CsBaSrO₆I (R3)
functional: HISS
remark: doubtful: it includes the strain energy of another functional's geometry
mixing enthalpy with respect to R3 CsSr₂O₆I and R3 CsBa₂O₆I: 4.193 meV per atom